* Nb₄ZnSnC₂ (niobium zinc tin carbide) in P6̄m2, no. 187, (112̄0) surface plane, film 4.8 angstroms in thickness: PBEsol work function 4.0 eV
* Y₆VO₁₂ (yttrium vanadium oxide) in R3̄, no. 148, neutral Li interstitial defect, 38-atom simulation cell: BLYP+U density of states within about 0.4 eV of the Fermi level 0.517 states/eV per atom
* K₄ThSe₄ (potassium thorium selenide) in P1̄, no. 2: r2SCAN volume 37 Å³ per atom
* Hf₃S₄Te₂ in P3m1, no. 156, neutral Hf vacancy (site 2 of 3), 36-atom simulation cell: rev-vdW-DF2 (remark: doubtful: the cell, or its vacuum, may be too small for this result) density of states within about 0.4 eV of the Fermi level 0.209 states/eV per atom
* RuSbP in Pmn2₁, no. 31, (100) surface plane, film 12.1 angstroms in thickness: PBEsol mean distance to the nearest neighbour 2.392 Å, distance between the film's outermost nuclei 10.85 Å, shortest distance between two atoms 2.237 Å
* SnNb₂MoS₈ (tin niobium molybdenum sulfide) in P3m1, no. 156, neutral S vacancy (site 1 of 8), 36-atom simulation cell: rMS-RPBEl (remark: doubtful: the cells may be in different spin or electronic states, so their differences needn't come from the stated change) density of states within about 0.4 eV of the Fermi level 0.310 states/eV per atom, net spin moment of the cell 0.012 μB, largest spin moment on one atom 0.003 μB
* CaNi₄Si₂ (calcium nickel silicide) in P4₂/mnm, no. 136, (001) surface plane, film 3.6 angstroms in thickness: SCAN+rVV10 density of states within about 0.2 eV of the Fermi level 0.785 states/eV per atom
* hcp palladium: r²SCAN-L density of states within about 0.4 eV of the Fermi level 1.889 states/eV per atom